DFT results

tetragonal YTiRuAg in #99 by PBEsol → room-temperature resistivity 36.8 uOhm cm
rhombohedral BaPdInGa in #160 by PBEsol → room-temperature resistivity 58.5 uOhm cm